Task: estimate the DFT (r2SCAN) result for V₂Tc₂CoSi [No. 164].
Answer: average energy of a set of vacancies 2.47 eV

Task: estimate the DFT (r2SCAN) result for NbNi [R-3m].
Answer: average energy of a set of vacancies 1.70 eV

Q: What does DFT (r2SCAN) give for Ta3W2Ni4 [R-3m]?
A: The average energy of a set of vacancies is 2.35 eV.

Q: What does DFT (r2SCAN) give for TaWCuAl₃ [No. 186]?
A: The average energy of a set of vacancies is 1.45 eV.